Calculated properties

We ran r2SCAN meta-GGA on SrSnV2O8 (space group P-3m1) and found that its density is 3.915 g/cm³, its average nearest-neighbour interatomic distance is 1.804 Å, its unit-cell edge length c is 6.886 Å and its mean Sn-site bond distance (CN = 6) is 2.035 Å.

We ran DFT (PBEsol) on Tl₂NaSmCl₆ (space group No. 225) and found that its density is 4.496 g/cm³, its average nearest-neighbour interatomic distance is 2.855 Å, its cell length a is 10.55 Å and its mean Tl-site bond distance (CN = 12) is 3.730 Å.

When MgZr₃Ir₂NiIn₂ (space group No. 38) is calculated with r2SCAN meta-GGA, the density is 9.759 g/cm³, the average nearest-neighbour interatomic distance is 2.682 Å, the cell length a is 3.447 Å, the unit cell dimension b is 12.95 Å, the unit-cell edge length c is 7.402 Å and the mean In-site bond distance (CN = 2) is 2.561 Å.

When SrVF₆ (space group No. 166) is calculated with DFT (PBEsol), the density is 4.166 g/cm³, the average nearest-neighbour interatomic distance is 1.943 Å, the cell length a is 7.126 Å, the unit-cell edge length c is 6.868 Å and the mean V-site bond distance (CN = 6) is 1.843 Å.